Calculations on a neutral In atom on Si's site in clean Si(001)-2×1 with the top atomic layer made of P (in-plane supercell area of 2.36 nm²) with RPBE//r²SCAN+rVV10 (remark: r2SCAN+rVV10 missed its lab check) yield a layer-9-to-layer-2 segregation energy, negative for favourable segregation of -1.15 eV, a third-layer between-row segregation energy relative to the ninth layer, negative if favourable of -0.77 eV, an energy to move the atom from the ninth to the fourth atomic layer in the trough between dimer rows, negative if favourable of -0.52 eV, an energy to move the atom from the ninth to the fourth atomic layer below a dimer row, negative if favourable of 0.28 eV and an E_seg (9th → 6th atomic layer), negative when favorable of -0.06 eV. Calculations on a neutral As atom on Ge's site in adsorbate-free Ge(001)-(2×1) strained biaxially by −3.0% in the surface plane (A = 1.20 nm² per surface cell) with rev-vdW-DF2//r²SCAN+rVV10 (remark: r2SCAN+rVV10 missed its lab check) yield a ΔE(9→2), negative when favorable of -0.84 eV. With HSE06-D3(BJ)//r²SCAN+rVV10, we obtain for a neutral S atom on Si's site in adsorbate-free Si(001)-(2×1) strained biaxially by +3.0% in the surface plane (A = 2.51 nm² per surface cell) (remark: r2SCAN+rVV10 missed its lab check; a bare dimer is flat rather than buckled in some state; includes a rearrangement of the surface; its electronic state is in doubt; on this stretched face a flat dimer may be lower; the dopant has lost some of that site's bonds; the reference's carrier lies at the surface, so it depends on that one's depth) a ΔE(9→2), negative when favorable of -1.27 eV, an energy of the atom in the third layer between the dimer rows relative to the ninth layer of -0.21 eV and an E_seg, 9th → 4th layer, under a dimer row (negative if favorable) of -1.75 eV. With r²SCAN+rVV10, we obtain for a neutral Sb atom on Ge's site in clean Ge(001)-2×1, strained by −3.0% in its plane (1.20 nm² cell) (remark: this method missed its lab check; the reference has a trapped carrier, so it depends on that one's depth) a ΔE(9→2), negative when favorable of -0.86 eV, an energy of the atom in the third layer between the dimer rows relative to the ninth layer of -0.50 eV, an energy change on moving the atom from the ninth to the third layer, beneath a dimer row of -0.52 eV, an E_seg, 9th → 4th layer, between dimer rows (negative if favorable) of -0.43 eV, an E_seg, 9th → 4th layer, under a dimer row (negative if favorable) of -0.35 eV and an E_seg(9→6), negative = favourable of -0.22 eV. With RPBE//r²SCAN+rVV10, we obtain for a neutral Al atom on C's site in clean diamond(001)-2×1 (1.01 nm² cell) (remark: r2SCAN+rVV10 missed its lab check; a structure isn't fully relaxed; includes a rearrangement of the surface; its electronic state is in doubt; the dopant has lost some of that site's bonds) a ΔE(9→2), negative when favorable of -4.61 eV. Calculations on a neutral S atom on Si's site in clean Si(001)-(2×1) capped with a single atomic layer of Sb (A = 2.36 nm² per surface cell) with HSE06-D3(BJ)//r²SCAN+rVV10 (remark: r2SCAN+rVV10 missed its lab check; may include the trapping of the dopant's carrier; the dopant has lost some of that site's bonds) yield a ΔE(9→2), negative when favorable of -0.82 eV and an E_seg, 9th → 4th layer, between dimer rows (negative if favorable) of -0.03 eV. With RPBE//r²SCAN+rVV10, we obtain for a neutral P atom on Ge's site in clean Ge(001)-2×1, strained by −3.0% in its plane (1.20 nm² cell) (remark: r2SCAN+rVV10 missed its lab check) a ΔE(9→2), negative when favorable of -0.93 eV. With HSE06-D3(BJ)//r²SCAN+rVV10, we obtain for a neutral N atom on Ge's site in clean Ge(001)-2×1 (1.28 nm² cell) (remark: r2SCAN+rVV10 missed its lab check) a ΔE(9→2), negative when favorable of -1.14 eV, an energy change on moving the atom from the ninth to the third layer, beneath a dimer row of -1.42 eV, an E_seg, 9th → 4th layer, between dimer rows (negative if favorable) of 0.10 eV, an E_seg, 9th → 4th layer, under a dimer row (negative if favorable) of -1.07 eV and an E_seg(9→6), negative = favourable of -0.14 eV.